Computed values

Calculations on the initial uptake of HfCl4 after the inhibitor diethyl disulfide (100 Pa; a layer with a one-molecule gap in each cell wherever it stays) on bare W(110) versus amorphous Si3N4 with 4.3 NH2 and 4.3 NH per nm² (precursor at 10 Pa) with transition-state theory on rev-vdW-DF2//r2SCAN+rVV10 (no better than guessing on published processes) (remark: this method missed its lab check on sticking probabilities; first steps on ideal surfaces, not a film's selectivity; one patch of a glass that a learned potential made; the slab has a lower form; this approach missed its lab check on selectivity; uptake on Si3N4 may be too high; uptake on W(110) is rough) yield a log10 of the uptake rate on W(110) over that on Si3N4 (150 °C) of -0.7, a log10 of the uptake rate on W(110) over that on Si3N4 (250 °C) of -1.3 and a log10 of the uptake rate on W(110) over that on Si3N4 (350 °C) of -1.9.